{"formula": "amorphous SiO2 with 4.1 OH per nm²", "case": "loss peak (mostly the rock of CH3 bonded to N) in the infrared difference spectrum (after less before, reacting groups only, field normal to the surface, 20 cm-1 line width) of the step O-H* + O-SiMe2(NMe2)* → (O)2SiMe2* + HNMe2 (earlier: SiMe2(NMe2)2 binds at O-H and loses NMe2 as HNMe2), 1.5 nm² cell", "xc": "r2SCAN+rVV10", "remark": "such values missed their lab check in r2SCAN+rVV10; one small patch, and a learned potential made the glass; the product may have lower forms", "harmonic wavenumber [cm-1]": 1168}
{"formula": "ZnInGaO4", "sg": "R3m", "case": "Sb on Zn's site, ordered model, charge +1, no free-carrier scattering, 1e20 defects/cm³", "xc": "HSE06 (partly with r2SCAN force constants) + T-matrix and Boltzmann transport", "remark": "the same calculation in r2SCAN missed its lab check on dopants that give free carriers; the real, disordered material conducts heat much less well", "mean phonon-defect scattering rate from the mass change alone (0.5 THz) [ns⁻¹]": 0.0037, "mean phonon-defect scattering rate from the mass change alone (1 THz) [ns⁻¹]": 0.068, "mean phonon-defect scattering rate from the mass change alone (1.5 THz) [ns⁻¹]": 0.45, "mean phonon-defect scattering rate from the mass change alone (2 THz) [ns⁻¹]": 2.6, "mean phonon-defect scattering rate from the mass change alone (3 THz) [ns⁻¹]": 25, "mean phonon-defect scattering rate from the mass change alone (4 THz) [ns⁻¹]": 40}